Calculated properties

SCAN gives rhombohedral SnGe3Se3Te (space group R3m, #160) a calculated band gap of 0.34 eV.
DFT-LDA predicts that a (110) slab of NbO (about 10 Å thick, with Ta for the outermost Nb) has a DOS within ~0.2 eV of E_F of 0.606 states/eV per atom.